When the gas-phase reaction Si(OCH3)3(CH2CH2CH3) + Si(O)(OSiH3)3 → Si(OCH3)3(CH2CH2CH2) + Si(OH)(OSiH3)3 (second reactant: a molecular model of a non-bridging oxygen, which is an Si-O radical; surface modeled: silica) is calculated with r²SCAN-D4//ωB97X-D3(BJ) (remark: not checked against measurements), the 298 K activation enthalpy for the doublet channel measured from the separated-reactant asymptote is -46.5 kJ/mol. We ran r²SCAN on an O atom (neighbours Ga at 1.82 Å (which has 4 O), Zn at 1.97 Å (4 O), Zn at 2.03 Å (4 O); H at 2.29 Å; 2.29 Å from the defect) at an O vacancy holding one H (charge -1; as H on metal; the missing O was bonded to 3 In; nearest metals In at 1.6 Å, In at 1.9 Å, In at 2.1 Å, Zn at 3.0 Å and Zn at 3.3 Å) in reduced-density amorphous InGaZnO₄ (ρ = 4.75 g cm⁻³) (remark: not checked against measurements; a learned potential made the glass; it may ionize in a larger cell; metals trap two of the electrons, and in HSE06 such forms are almost never as stable as charge +1; without the cell's charged background, about 0.2 eV higher per unit of positive charge; with the core hole its sign may differ) and found that its initial-state O 1s binding energy relative to the average for oxygen in the defect-free film is -0.48 eV and its defect-induced initial-state shift in the O 1s binding energy of the same atom is -0.93 eV. When the reaction [C6H13S]* + Mo(CO)6 → [C6H13S]Mo(CO)5* + CO at a full inhibitor layer of hexanethiol (bound by HexSH + OH* → C6H13S* + H2O; 4.5 per nm²), less one molecule per cell, on OH-terminated amorphous Al₂O₃ (7.2 OH nm⁻²) (lateral cell area: 1.11 nm²) is calculated with ωB97M-V//r²SCAN+rVV10 (remark: not checked against measurements; one patch of a glass that a learned potential made; the slab has a lower form), the transition-state energy relative to the separated reactants is 1.64 eV, the barrier height measured from the adsorbed state is 2.23 eV, the reaction energy to the adsorbed products, relative to the separated reactants is 0.60 eV and the reaction energy from the separated reactants to the separated products is 0.61 eV. We ran one-shot HSE06 on r²SCAN+rVV10 orbitals and geometries on a slab model of the orthorhombic Pca21 HfO₂ (100) surface (free-standing, 6 cation layers) (polarization axis c, -3% applied biaxial strain, adsorbate-free) (remark: this method missed its lab check; the k-mesh can miss a band edge) and found that its E_vac − E_VBM(bulk) averaged over both surfaces is 8.92 eV. We ran rev-vdW-DF2//r²SCAN+rVV10 on the etch step *MoO2 + *F → MoO2F(g) (the Mo is an adatom, and takes F from the terrace) on Mo(110) whose terrace holds 3.6 F atoms per nm² (lateral cell area of 1.12 nm²) (remark: not checked against measurements) and found that its ΔE_r for forming the adsorbed products, before they desorb is 0.77 eV and its ΔE_r to the lowest-energy adsorbed product found is 0.12 eV. When Si on the Y site (Si_Y) in cubic Y₂O₃ (global-minimum configuration found for each charge state) is calculated with DD-r²SCAN (remark: not checked against measurements), the lowest principal value of the elastic dipole tensor for q = -1, E_F = E_VBM (positive = expansive) is -8.2 eV, the middle principal elastic dipole moment at charge -1, Fermi level at VBM (sign convention: positive expands the crystal) is -4.5 eV and the maximum eigenvalue of the elastic dipole tensor P_ij for q = -1 and E_F = E_VBM (positive = expansive) is 10.3 eV. We ran r²SCAN-D4//PBE0-D3(BJ) on the gas-phase reaction TaH(OEt)4 → Ta(OEt)3 + EtOH (remark: not checked against measurements) and found that its heat of reaction at 298 K (ΔH, negative if exothermic) is 274.9 kJ/mol. We ran ωB97M-V//ωB97X-D3(BJ) on gaseous SiF3(SMe) (name: trifluoro(methanethiolato)silane) and found that its S 3p AO contribution to the ionized MO (vertical ionization) is 86 %, its H 1s AO contribution to the ionized MO (vertical ionization) is 5 % and its r.m.s. radius of the orbital that loses an electron on vertical ionisation is 1.4 Å.